Simulation summary

Crystal, Case, Method, Remark, Stable charge from the valence band maximum to the conduction band minimum of InAs [e]
interstitial H near the Al2O3/In-terminated InAs(001) interface, "0.9 Å into the amorphous Al2O3 from interface 2, the lower cation-terminated (001) face of InAs against Al2O3, bonded to 1 O at charge +1, bonded to 1 Al at charge -1", HSE, one site in one model; shallow levels aren't counted; includes a wider rearrangement of the stack, 1